Ni-site Cu at the [1-10] symmetric tilt Σ3 (112) grain boundary in CsCl-type NiAl, solute replacing Ni at 1.3 Å from the GB plane, coverage of 1 atom per 0.80 nm²
functional: r2SCAN meta-GGA
remark: not checked against measurements
segregation energy E_seg (zero: solute substituting in bulk NiAl, negative: bound): -0.15 eV